DFT results

K3TaO4 [#42] / DFT-r2SCAN / field gradient Vzz (Ta): -22.3 ×10²¹ V/m² / field gradient's asymmetry (Ta): 0.10 / quadrupole coupling size (Ta): 1706 MHz / highest NQR line (Ta): 365 MHz